compound & symmetry & system & functional & acceptor ionization energy (0/−1) [eV] & E_CBM - E(0/−1) [eV] \\
\hline
Zn2SeS & P3m1 & N(Se) & HSE06 & 0.13 & 2.53 \\